Calculated properties

MS-PBEl run on Lu2InSe (space group R-3m) finished: density of states within about 0.2 eV of the Fermi level = 0.423 states/eV per atom, mean Fermi velocity = 5.536 10⁵ m/s
PBEsol run on SrCaIr2Fe2Si4 (space group C222) finished: density of states within about 0.2 eV of the Fermi level = 0.649 states/eV per atom, shear modulus (Hill average) = 78.17 GPa, Young's modulus (Hill average) = 192.9 GPa, Poisson's ratio (Hill average) = 0.234, longitudinal speed of sound in a polycrystal = 5.469 km/s, transverse speed of sound in a polycrystal = 3.224 km/s
optB88-vdW run on Sc3N2S (space group Immm) finished: density of states within about 0.2 eV of the Fermi level = 0.242 states/eV per atom
PBEsol run on ZrMoSi (space group P-62m) finished: density of states within about 0.2 eV of the Fermi level = 1.076 states/eV per atom, shear modulus (Hill average) = 91.33 GPa, Young's modulus (Hill average) = 235.9 GPa, elastic constant C11 = 309.0 GPa, elastic constant C12 = 128.7 GPa, elastic constant C13 = 143.0 GPa
WC run on ZrTi3Si4 (space group Pm) finished: density of states within about 0.2 eV of the Fermi level = 0.306 states/eV per atom
r2SCAN run on LaPt2Al2 (space group P4/mmm) finished: density of states within about 0.2 eV of the Fermi level = 0.588 states/eV per atom, Drude plasma energy (mean over directions) = 5.883 eV, Drude plasma energy (in the basal plane) = 6.749 eV, Drude plasma energy (along c) = 3.569 eV, resistivity times mean free path, ρλ (mean over directions) = 9.941 10⁻¹⁶ Ω m², resistivity times mean free path, ρλ (in the basal plane) = 7.736 10⁻¹⁶ Ω m²
SCAN run on LaMg4Ge3 (space group P4/mmm) finished: density of states within about 0.2 eV of the Fermi level = 0.320 states/eV per atom
r2SCAN run on HfNi3 (space group Pm-3m) finished: density of states within about 0.2 eV of the Fermi level = 0.299 states/eV per atom, mean Fermi velocity = 2.055 10⁵ m/s